DFT results

DFT-r2SCAN predicts that a threefold-coordinated Si with two O and one Si neighbours and an unpaired dangling bond, near the SiO2/Si(110) interface (1.4 Å into the amorphous SiO2 from interface 1, total charge 0, reaction: Si• + NH3 → Si-NH2 + H) (remark: one path at one site in one model; the released atom ends up bonded, not free; an end point may not be fully relaxed; more than one step, with one saddle converged; not checked against measurements) has an energy of the transition state relative to the neutral dangling bond alone and NH3 in the gas of 0.43 eV.